First-principles data

Sc2RhGa8 intermetallic (Cmmm, no. 65), neutral Va_{Ga} center (site 2 of 3), 33-atom cell, μi = μi(pure element) | HSE06 (remark: doubtful: it includes the strain energy of another functional's geometry) | defect formation energy: 1.20 eV
Mg6AuGa, (100) film, about 7 Å thick ({110} on the underlying tetragonal axes), with Li for the outermost Mg | PBEsol | theoretical band gap: 0.00 eV
hafnium titanium niobium nitride (HfTiNbN3) (P3m1, no. 156), (11-20) surface, 9.3 Å thick film | PBEsol | work function: 3.28 eV
Ga3P2As (C2/m) | PBEsol | theoretical smallest direct gap: 0.919 eV
ordered ZnSe0.375Te0.625 (Cm, no. 8), neutral Se_{Te} center (site 3 of 5), 32-atom cell, μi = μi(pure element) | HSE06 (remark: doubtful: it includes the strain energy of another functional's geometry) | defect formation energy: -0.62 eV
AlAs4Ga6Sb3 (P1, no. 1), neutral Va_{Ga} center (site 6 of 6), 28-atom cell, μi = μi(pure element) | HSE06 (remark: doubtful: it includes the strain energy of another functional's geometry) | defect formation energy: 3.33 eV
ScPtPdIn intermetallic (F-43m, no. 216), (1 1 0) surface, 4.6 Å thick film | BLYP (remark: doubtful) | density of states within about 0.2 eV of the Fermi level: 0.507 states/eV per atom
Ru2Pt3 (R-3m), (10-11) surface, 9.4 Å film | optB88-vdW | density of states within about 0.2 eV of the Fermi level: 1.333 states/eV per atom
zirconium tantalum molybdenum carbide (Zr2Ta2MoC5) (Cm, no. 8), P_{C} center (next to 6 Ta), substitution level 1/15 | vdW-DF (remark: doubtful: it includes the strain energy of another functional's geometry) | substitution energy: 1.33 eV
Ge2Si (P-3m1, no. 164), neutral Va_{Ge} center (next to 3 Ge and 1 Si), 24-atom host supercell | r²SCAN+rVV10 | net spin moment of the cell: 0.000 μB | largest spin moment on one atom: 0.000 μB
PdCu5Zn6 intermetallic (C2/m, no. 12) | OFR2 | density of states within about 0.4 eV of the Fermi level: 0.288 states/eV per atom
purple plague (AuAl$_{2}$) (Fm$\bar{3}$m, #225), bismuth dopant on an aluminum site, 1 in 32 | rVV10 | density of states within about 0.4 eV of the Fermi level: 0.322 states/eV per atom
HfPdIn intermetallic (P-62m, no. 189), (10-10) surface, 19.7 Å thick film | r²SCAN+SOC (remark: doubtful: it includes the strain energy of another functional's geometry) | surface energy: 1.77 J/m²
Pd6AgBi intermetallic (P4/mmm, no. 123) | HSE06 | theoretical band gap: 0.00 eV
ClI2InPb (Cmcm, no. 63), nanosheet, N = 2 layers | N12-SX | electron affinity: 2.66 eV
nickel aluminum germanide (NiAlGe) (F-43m, no. 216), Co_{Ni} center, substitution level 1/8 | PBEsol | substitution energy: 0.36 eV
ordered SnTe0.25Se0.75 (Pm-3m, no. 221) | HISS | volume: 28.3 Å³ per atom
IrCo (P-3m1), (10-11) surface, 6.6 Å film | PBEsol | mean distance to the nearest neighbour: 2.409 Å | distance between the film's outermost nuclei: 5.746 Å | shortest distance between two atoms: 2.274 Å
V4Mo3 intermetallic (R-3m, no. 166), (0001) surface, 18.6 Å thick film | r2SCAN | density of states within about 0.2 eV of the Fermi level: 0.895 states/eV per atom
magnesium cadmium zinc selenide (Mg2CdZn2Se5) (I-4m2, no. 119), (1 0 0) surface, 8.2 Å thick film | r²SCAN-L | ionization potential: 5.85 eV
Na2ThF6 (P321), (10-10) surface, 20.7 Å film | HSE06 | electron affinity: 0.83 eV
PSbTe3 (C2/m, no. 12) | r²SCAN+D3(BJ) | lattice constant a: 14.58 Å | lattice constant b: 4.080 Å | lattice constant c: 10.31 Å | density: 5.846 g/cm³ | mean distance to the nearest neighbour: 2.731 Å | β of the conventional cell: 97.10 °
YbZn2As2 (P-3m1), (11-20) surface, 8.3 Å film | PET-OMat-S (machine-learned potential) | surface energy: 0.60 J/m²
In2Ga4Te5Se, As substituting for Te (site 3 of 5) in a sheet, 1 in 15 | r2SCAN | substitution energy: 1.46 eV